{"formula": "Mn2Fe3Ni5", "sg": "P2/m", "case": "neutral Mn-on-Ni antisite (site 3 of 3), 30-atom cell, from the pure elements", "xc": "SOGGA11", "remark": "doubtful: it includes the strain energy of another functional's geometry", "defect formation enthalpy ΔHf [eV]": -0.14}
{"formula": "KNa2Ag3P2", "sg": "R-3m", "case": "neutral sodium interstitial (Na_i), 32-atom cell, from the pure elements", "xc": "LDA", "defect formation enthalpy ΔHf [eV]": 0.83}
{"formula": "Ga3AlP4", "sg": "I212121", "case": "neutral Ga-on-Al antisite, 32-atom cell, from the pure elements", "xc": "PBEsol+D3(BJ)", "remark": "doubtful: it includes the strain energy of another functional's geometry", "defect formation enthalpy ΔHf [eV]": 0.27}
{"formula": "ordered Hg0.25Zn0.75S", "sg": "R3m", "case": "neutral zinc vacancy (VZn) (site 6 of 6), 48-atom cell, from the pure elements", "xc": "r2SCAN", "defect formation enthalpy ΔHf [eV]": 4.19}
{"formula": "ordered Ba0.8Sr0.2Te", "sg": "R-3m", "case": "neutral strontium-on-barium antisite (SrBa) (site 2 of 2), 30-atom cell, from the pure elements", "xc": "PET-MAD-S 1.6 (machine-learned potential)", "defect formation enthalpy ΔHf [eV]": 0.26}
{"formula": "Ta3B2As", "sg": "P63/mmc", "case": "neutral arsenic vacancy (VAs), 36-atom cell, from the pure elements", "xc": "PBEsol", "defect formation enthalpy ΔHf [eV]": 3.01}
{"formula": "BaInVF6", "sg": "P3m1", "case": "neutral helium interstitial defect (He_i), 27-atom cell, from the pure elements", "xc": "r2SCAN", "defect formation enthalpy ΔHf [eV]": 0.73}
{"formula": "Ca2PdH4", "sg": "I4/mmm", "case": "neutral copper interstitial defect (Cu_i), 35-atom cell, from the pure elements", "xc": "HSE06", "remark": "doubtful: it includes the strain energy of another functional's geometry", "defect formation enthalpy ΔHf [eV]": 1.31}
{"formula": "CrGaB2O6", "sg": "R-3", "case": "neutral gallium vacancy (VGa), 40-atom cell, from the pure elements", "xc": "mBEEF", "remark": "doubtful: it includes the strain energy of another functional's geometry", "defect formation enthalpy ΔHf [eV]": 7.83}
{"formula": "ordered Sn0.5Ge0.25Si0.25", "sg": "Pm", "case": "neutral tin interstitial (Sn_i), 24-atom cell, from the pure elements", "xc": "HSE06", "remark": "doubtful: it includes the strain energy of another functional's geometry", "defect formation enthalpy ΔHf [eV]": 2.66}
{"formula": "MgCu6Si2", "sg": "P4/mmm", "case": "neutral magnesium interstitial (Mg_i), 36-atom cell, from the pure elements", "xc": "MACE-MPA-0 (machine-learned potential)", "defect formation enthalpy ΔHf [eV]": 0.15}
{"formula": "ScZr4Se8", "sg": "R-3m", "case": "neutral scandium interstitial (Sc_i), 26-atom cell, from the pure elements", "xc": "r²SCAN+SOC", "remark": "doubtful: it includes the strain energy of another functional's geometry", "defect formation enthalpy ΔHf [eV]": -1.66}
{"formula": "EuZn", "sg": "P4/mmm", "case": "neutral europium vacancy (VEu), 32-atom cell, Zn-rich", "xc": "SevenNet-0 (machine-learned potential)", "defect formation enthalpy ΔHf [eV]": 0.88}
{"formula": "CaPt4Ge2", "sg": "P42/mnm", "case": "neutral hydrogen interstitial defect (H_i), 28-atom cell, from the pure elements", "xc": "rev-vdW-DF2", "remark": "doubtful: it includes the strain energy of another functional's geometry", "defect formation enthalpy ΔHf [eV]": 0.55}
{"formula": "HfPd2Si2", "sg": "I4/mmm", "case": "neutral hafnium vacancy (VHf), 25-atom cell, from the pure elements", "xc": "r2SCAN", "defect formation enthalpy ΔHf [eV]": 2.88}
{"formula": "Mg5Al9", "sg": "R-3m", "case": "neutral Mg interstitial, 56-atom cell, Mg-rich", "xc": "r2SCAN", "defect formation enthalpy ΔHf [eV]": 0.77}
{"formula": "TiTa2Nb3C3", "sg": "R3", "case": "neutral nitrogen interstitial defect (N_i), 36-atom cell, from the pure elements", "xc": "r²SCAN+D3(BJ)", "defect formation enthalpy ΔHf [eV]": -2.72}
{"formula": "Ag2Cr3TaS8", "sg": "P2/m", "case": "neutral hydrogen interstitial defect (H_i), 28-atom cell, from the pure elements", "xc": "r²SCAN+rVV10", "remark": "not the ground state; doubtful: it includes the strain energy of another functional's geometry", "defect formation enthalpy ΔHf [eV]": 2.16}
{"formula": "Ga6PAs5", "sg": "P-4m2", "case": "neutral P-on-As antisite (site 2 of 3), 24-atom cell, from the pure elements", "xc": "OFR2", "defect formation enthalpy ΔHf [eV]": -0.12}
{"formula": "Ba3InSe4Cl", "sg": "I4/mcm", "case": "neutral indium interstitial (In_i), 36-atom cell, from the pure elements", "xc": "PBEsol", "defect formation enthalpy ΔHf [eV]": 2.65}
{"formula": "MgCdZn2O4", "sg": "P-42m", "case": "neutral zinc-on-magnesium antisite (ZnMg), 32-atom cell, from the pure elements", "xc": "PBEsol", "defect formation enthalpy ΔHf [eV]": 2.39}
{"formula": "K2PdF3Cl", "sg": "Amm2", "case": "neutral Pd vacancy, 28-atom cell, from the pure elements", "xc": "HSE06", "remark": "doubtful: it includes the strain energy of another functional's geometry", "defect formation enthalpy ΔHf [eV]": 4.36}
{"formula": "Hf4ZrS10", "sg": "P-3m1", "case": "neutral Zr interstitial, 60-atom cell, from the pure elements", "xc": "r2SCAN", "remark": "doubtful: it includes the strain energy of another functional's geometry", "defect formation enthalpy ΔHf [eV]": -1.37}
{"formula": "ordered CdSe0.5Te0.5", "sg": "Cm", "case": "neutral tellurium vacancy (VTe) (site 2 of 2), 32-atom cell, from the pure elements", "xc": "r2SCAN", "defect formation enthalpy ΔHf [eV]": 2.60}